Simulation summary

DFT (r2SCAN) gives CuS4SnV [Imma] an average Bader volume per Cu atom of 14.3 Å³, an average Bader volume per Sn atom of 14.5 Å³, an average Bader volume per V atom of 9.9 Å³ and an average Bader volume per S atom of 23.7 Å³. DFT (r2SCAN) predicts that Nb14SnTi [P4/mmm] has a formation enthalpy of 0.0 eV atom⁻¹. r2SCAN+rVV10 gives Cm4O3Br4 [Pmm2] a m_e* of 2.30 m_0. DFT (r2SCAN) predicts that ordered Ba1.5Ca0.5Sn [Ibam] has a zz component of the Ca electric-field-gradient tensor in its principal axis system of 0.42 ×10²¹ V/m², a Ca quadrupolar asymmetry parameter η_Q of 0.65, a magnitude of the Ca quadrupole coupling constant of 0.416 MHz, a highest-frequency Ca NQR line of 0.085 MHz, a zz component of the Sn electric-field-gradient tensor in its principal axis system of 4.44 ×10²¹ V/m² and a Sn quadrupolar asymmetry parameter η_Q of 0.14. r2SCAN+rVV10 predicts that C12H10N10Zn [P-1] has a m_h* at 25° from [110] of 11 m_0, a m_h* at 8° from [1−10] of 18 m_0 and a hole effective mass at 16° from the c axis of 38 m_0. r2SCAN shifted to the HSE06 gap predicts that CuErS2 [Pnma] (remark: 4f levels left out) has a calculated absorption onset relative to the band gap of 0.32 eV, an E_onset (direct absorption, α = 10/μm) of 3.36 eV, an optical absorption coefficient for vertical transitions at a wavelength of 589 nm of 0.00 per μm and a theoretical maximum power conversion efficiency of a 0.5 μm thick solar cell from direct absorption of 4.5 %. DFT (r2SCAN) predicts that MgSn9Y2 [P4/mmm] has an ε_2^inter(0.5 eV) of 220, an ε_2^inter(0.75 eV) of 132, an ε_2^inter(1 eV) of 77, an ε_2^inter(1.25 eV) of 59, an ε_2^inter(1.5 eV) of 45 and an ε_2^inter(2 eV) of 22. DFT (r2SCAN) gives FeRuSc [Imma] a CIELAB lightness L* of 82, an a* value of 0.00, a yellowness (b*) of 3 and a C* (CIELAB color) of 3. DFT (r2SCAN) gives Sc2Rh4ZnAl [P4/mmm] a per-atom electron population of the occupied Sc(3d) states of 1.8, an occupied Sc 3d band center relative to the Fermi level of -2.58 eV, a per-atom electron population of the occupied Rh(4d) states of 8.5, an occupied Rh 4d band center relative to the Fermi level of -2.41 eV, a per-atom electron population of the occupied Zn(3d) states of 10 and an occupied Zn 3d band center relative to the Fermi level of -6.74 eV. DFT (r2SCAN) gives F4SbTl [P21/c] an average Bader charge of Tl of 0.90 e, an average Bader charge of Sb of 2.23 e and an average Bader charge of F of -0.78 e. r2SCAN+rVV10 gives C12H16CuN4O4 [P21/c] a shear modulus of 7.3 GPa, a Young's modulus of 19.4 GPa, a Poisson's coefficient ν of 0.33, a theoretical density of 1.68 g/cm3, a B of 17.3 GPa and a universal anisotropy factor A_U of 3.0. r2SCAN+rVV10 predicts that C16H15BrN2OS2 [P-1] has a per-atom electron population of the occupied C(2p) states of 2.8, an occupied C 2p band center relative to the valence band maximum of -5.10 eV, a per-atom electron population of the occupied H(1s) states of 0.7, an occupied H 1s band center relative to the valence band maximum of -5.93 eV, a per-atom electron population of the occupied O(2p) states of 4.2 and an occupied O 2p band center relative to the valence band maximum of -4.75 eV.